First-principles data

Crystal	Space group	Case	Method	Remark	Longitudinal sound velocity vl (polycrystalline) [km/s]	Polycrystalline transverse sound velocity [km/s]	θD from elastic constants [K]
NbW2	Fd-3m	-	PET-MAD-S 1.6 (machine-learned potential)	-	5.051	2.744	352.6
AlPtW₆	Pm-3	-	MACE-MPA-0 (machine-learned potential)	-	5.272	2.634	351.6
NaCl-type NpN	-	-	PET-OMat-S (machine-learned potential)	-	3.884	2.085	285.7
pyrite-type PtP₂	Pa-3	-	PET-OMat-S (machine-learned potential)	-	6.006	3.651	478.5
CrCo3S4	P-43m	-	PET-OMat-S (machine-learned potential)	-	4.384	2.262	293.2
ZnNi₂Pd	P4/mmm	-	GGA-PBEsol	-	5.292	2.582	376.3
CoLi7	Fm-3m	-	HSE12	not the ground state; doubtful	5.001	2.802	353.1
WCdBa₂O₆	Fm-3m	on the lattice of Ba2ZnWO6	SevenNet-l3i5 (machine-learned potential)	-	5.767	2.836	392.7